First-principles data

* monoclinic SrAgO2 in C2/m, #12, +2.4% strain applied along the [001] axis: DFT (r2SCAN) calculated Eg^dir 0.975 eV
* rhombohedral Cs3Au3P2 in R-3m, #166, +1.5% strain applied along the [11-20] axis: SCAN+rVV10 calculated Eg^dir 1.419 eV
* XeF2 in I4/mmm, at 6 GPa: HSE06+D3 calculated Eg^dir 3.917 eV
* orthorhombic YSc2GaN4 in Cmmm, #65, -1.6% biaxial strain parallel to (001): r²SCANh calculated Eg^dir 1.419 eV
* Zn6TeS4Se in Cm: B1WC calculated Eg^dir 2.692 eV
* HfSi2GeO8 in Cmm2, at 1.5 GPa: hybrid DFT (HSE06) calculated Eg^dir 4.690 eV
* InAl2N3 in P3m1, +3% uniaxial strain along [0001], other dimensions held: DFT (r2SCAN) calculated Eg^dir 1.294 eV
* BaHOCl in P63mc: HISS+SOC calculated Eg^dir 7.142 eV
* CsTaOBrF3 in P1: DFT (PBEsol) calculated Eg^dir 3.015 eV
* tetragonal Sr4SnS5 in I4/mmm, #139: hybrid DFT (HSE06) calculated Eg^dir 1.211 eV
* monoclinic CaTlSbBr2Cl4 in C2, #5, +3% strain applied along the [001] axis: WC calculated Eg^dir 3.083 eV
* LaAgCdAs2 in P3m1: hybrid DFT (HSE06) calculated Eg^dir 1.073 eV